| formula | symmetry | theory | shear modulus [GPa] | Young's modulus [GPa] |
|---|---|---|---|---|
| MgNiO(BO₃) | P2₁/c | r2SCAN+U | 72 | 187 |
| SiI₄ | Pa3̄ | r2SCAN meta-GGA | 3 | 6 |
| La₅Al₁₂ | Pmmm | r2SCAN meta-GGA | 46 | 113 |
| MnTiIrO₆ | P4₂nm | r2SCAN+U | 104 | 274 |
| Ba₈CaCdSc₂Ru₂Mo₂O₂₄ | Pmm2 | r2SCAN+U+rVV10 | 83 | 210 |
| Cu4FeTiO6 | C2/m | r2SCAN+U | 38 | 102 |
| Ni₄AlAs₃ | P6̄m2 | r2SCAN meta-GGA | 51 | 138 |
| Pd₇Se₄ | P2₁2₁2 | r2SCAN meta-GGA | 29 | 81 |
| MgCrN2 | R-3m | GGA-PBEsol | 158 | 381 |
| CrP₂O₇ | P2₁/c | r2SCAN+U | 46 | 116 |
| NaIn4Ru3O14 | C2 | r2SCAN meta-GGA | 78 | 200 |
| Cu10Fe2Sc11ZrO25N | Pm | r2SCAN+U | 47 | 128 |
| BaCO₃ | Pmmn | r2SCAN meta-GGA | 23 | 63 |
| Ba₂HgSb₂ | Ibam | r2SCAN meta-GGA | 16 | 41 |
| CaPb(BO₃)₂ | R3̄ | r2SCAN meta-GGA | 54 | 139 |
| Ni3Ti-type HfPt₃ | - | r2SCAN meta-GGA | 114 | 296 |